DFT results

Sr3Nd2UAs6 (C2/m) was studied in r²SCAN+rVV10 shifted to the HSE06 gap (remark: 4f levels left out), where its calculated optical absorption onset relative to Eg equals 0.05 eV, its direct-transition absorption onset at α = 10 × 10⁴ cm⁻¹ equals 1.58 eV, its absorption coefficient at 589 nm from direct transitions equals 40 per μm and its limiting efficiency of a 0.5-micrometre-thick solar cell based on the direct absorption spectrum equals 30.8 %.
Within r²SCAN+rVV10, C21H25NO6 (P1) is found to have a Vzz at the N nucleus of -9.25 ×10²¹ V/m², an EFG asymmetry (N) of 0.24, an abs(CQ) for N of 4.57 MHz and a highest-frequency N NQR line of 3.70 MHz.
Li3Mg2RuO6 (C2/m) was studied in r2SCAN, where its density of states effective mass for electrons equals 11 m_e, its effective DOS Nc (T = 300 K) equals 9.5e+20 cm^-3, its separation between the lowest conduction band and the next one of the same spin equals 0.01 eV, its hole effective mass mh* equals 3.2 m_e, its effective hole mass for density of states calculations equals 3.4 m_e and its Nv at 300 K equals 1.6e+20 cm^-3.
Sc6MgNi2 (Immm) was studied in r2SCAN, where its Im ε_inter at ħω = 3 eV equals 10 and its Im ε_inter at ħω = 5 eV equals 5.2.
Sc3AsN (Cmcm) was studied in r2SCAN, where its scandium 3d occupation number per atom equals 1.8, its mean energy of the filled scandium 3d states measured from the Fermi level equals -2.16 eV, its arsenic 4s occupation number per atom equals 1.6, its mean energy of the filled arsenic 4s states measured from the Fermi level equals -11.47 eV, its arsenic 4p occupation number per atom equals 4.1 and its mean energy of the filled arsenic 4p states measured from the Fermi level equals -3.48 eV.
Within r2SCAN, Sr2AgAu4Ge3 (P-4m2) is found to have a density of states at the Fermi energy of 0.34 per eV per atom.
Within r²SCAN shifted to the HSE06 gap, FrCuAlF6 (Imma) is found to have a long-wavelength refractive index of 1.47, a high-frequency dielectric constant of 2.17, a RI at 589 nm of 1.48, an optical birefringence (λ → ∞) of 0.040, a birefringence Δn at 589 nm of 0.044 and an Abbe's number of 93.
Within r2SCAN, LaNiRhP2 (P4/nmm) is found to have a K0 of 146 GPa.
Ca2TiPt4Ga3 (P-4m2) was studied in r2SCAN (remark: metallic, and in good metals electrons carry most of the heat), where its B/G ratio equals 3.17, its longitudinal sound velocity equals 4.15 km/s, its S-wave velocity VS equals 1.96 km/s, its mean sound velocity vm equals 2.20 km/s, its Debye temperature θD equals 247 K and its amorphous limit of the lattice thermal conductivity equals 0.64 W/m·K.
Within r2SCAN, thallium pyrovanadate (Tl4V2O7) (P-3m1) is found to have an oxygen 2p occupation number per atom of 4.8 and an occupied O 2p band centre relative to the VBM of -2.59 eV.
Within r2SCAN, Rb2PaNpO6 (P4/mmm) is found to have a neptunium 6d occupation number per atom of 1.6, an occupied Np 6d band centre relative to the VBM of -4.36 eV, a neptunium 5f occupation number per atom of 3.7, an occupied Np 5f band centre relative to the VBM of -1.78 eV, an oxygen 2p occupation number per atom of 4.7 and an occupied O 2p band centre relative to the VBM of -3.54 eV.
Within r²SCAN+rVV10, C16H15IN2 (P-1) is found to have a hole effective mass mh* at 19° from the (001) normal of 5.1 m_e, a hole eff. mass (17° from [1−10]) of 14 m_e and a hole eff. mass (11° from [110]) of 33 m_e.
ScHfZn2 (P4/mmm) was studied in r2SCAN, where its magnetic moment per atom equals 0.00 μB per atom.
Within r2SCAN, Ti3NbFe8 (R3m) is found to have a density of states at the Fermi energy of 0.66 per eV per atom.
Within r2SCAN, Y5Sn3C (P63/mcm) is found to have a mean Y Bader volume of 17.1 Å³, a mean Sn Bader volume of 41.0 Å³ and a mean C Bader volume of 19.6 Å³.
Within r2SCAN, BaSrMo2O6 (I4/mmm) is found to have a TN of 607 K, a magnetic transition temperature (MFA) of 797 K, a θCW of -529 K, a bandwidth of the spin-wave dispersion of 332 meV, a maximum magnon velocity v_max of 120 km/s and a minimum spin-wave velocity of 56 km/s.